DFT results

r2SCAN+rVV10 run on freestanding HfO2 membrane with (001) faces and 2 cation layers, derived from the tetragonal P42/nmc polymorph, indexed with a = 3.6 Å, b = 3.6 Å, c = 5.2 Å, coverage of 2 H2O per 25 Å² on each surface (remark: not checked against measurements; it may have no barrier to the lower form; sensitive to the arrangement of H; only metastable) finished: mean bond distance of H2O bridging 2 cations on the side with the lower vacuum level = 2.36 Å, average Bader charge of H2O bridging 2 cations on the termination with the lower vacuum level = 0.00 e